{"compound": "clean (110) facet of W", "system": "reaction Hf(NMe2)4 → C8H23HfN4* + H* (by C-H scission; Hf(NMe2)4 = tetrakis(dimethylamido)hafnium) at a full inhibitor layer of pentanenitrile (bound by BuCN → C5H8N* + ½ H2; 2.7 per nm²), less one molecule per cell,, surface cell area 1.48 nm², p = 10 Pa", "method": "transition-state theory on rev-vdW-DF2//r2SCAN+rVV10", "remark": "not checked against measurements; an unconfirmed saddle; with estimated vibrations", "log10 of the reactive uptake coefficient at 250 °C": -6.4}
{"compound": "clean TiN (100) facet", "system": "reaction [C6H5N]H* + WOCl4 → [C6H5N]WOCl3* + HCl at a full inhibitor layer of aniline (bound by aniline → C6H6N* + ½ H2; 4.5 per nm²), less one molecule per cell,, surface cell area 1.78 nm², p = 10 Pa", "method": "transition-state theory on r2SCAN+rVV10", "remark": "not checked against measurements; an upper limit; with estimated vibrations", "log10 of the reactive uptake coefficient at 400 °C": 0.0}
{"compound": "NH2/NH-terminated amorphous Si3N4 (4.3 NH2/nm², 4.3 NH/nm²)", "system": "reaction N-H* + SiHCl3 → N-SiHCl2* + HCl, surface cell area 1.16 nm², p = 10 Pa", "method": "transition-state theory on ωB97M-V//r2SCAN+rVV10", "remark": "r2SCAN+rVV10 missed its lab check on sticking probabilities; a lower path may exist; an adduct forms first, over the path's highest saddle; its edge-sharing tetrahedra may be unusually reactive; one patch of a glass that a learned potential made; the slab has a lower form", "log10 of the reactive uptake coefficient at 250 °C": -3.3}
{"compound": "amorphous Al2O3 with 7.2 OH per 100 Å² of surface", "system": "reaction [C2H5O]* + Mo(NtBu)2(NMe2)2 → NMe2* + [C2H5O]Mo(NtBu)2(NMe2) (Mo(NtBu)2(NMe2)2 = bis(tert-butylimido)bis(dimethylamido)molybdenum) at a full inhibitor layer of ethanol (bound by EtOH + OH* → C2H5O* + H2O; 5.4 per nm²), less one molecule per cell,, surface cell area 1.11 nm², p = 10 Pa", "method": "transition-state theory on rev-vdW-DF2//r2SCAN+rVV10", "remark": "not checked against measurements; from a constrained structure, not a true saddle; one patch of a glass that a learned potential made; the constraint may raise the top; the slab has a lower form; with estimated vibrations", "log10 of the reactive uptake coefficient at 250 °C": -20.6}